Simulation summary

* an adlayer of SiH3 on Si-terminated hexagonal MoSi2(10-11), 1.07 nm² cell: rev-vdW-DF2 (remark: not checked against measurements; at best metastable in rev-vdW-DF2) mean energy of formation per adsorbate from SiH4(g) and H2(g) at 4.7 per nm² -0.52 eV, mean energy of formation per adsorbate from SiH4(g) and H2(g) at 5.6 per nm² -0.46 eV, mean energy of formation per adsorbate from SiH4(g) and H2(g) at 6.6 per nm² -0.38 eV
* atomic N adlayer on the Si/Ti-terminated C54-TiSi2(131) surface (a < b < c), surface cell area 1.11 nm²: optB88-vdW//rev-vdW-DF2 (remark: not checked against measurements) mean energy of formation per adsorbate from N2(g) at 0.9 per nm² -1.67 eV, mean energy of formation per adsorbate from N2(g) at 3.6 per nm² -1.48 eV
* molybdenum (321) substrate carrying an adsorbed layer of atomic fluorine, surface cell area 1.11 nm²: RPBE//rev-vdW-DF2 (remark: the surface itself rearranges; may be far too high, as forms that rebuild the surface were set aside) mean energy of formation per adsorbate from F2(g) at 21.6 per nm² -3.06 eV, mean energy of formation per adsorbate from F2(g) at 23.4 per nm² -2.96 eV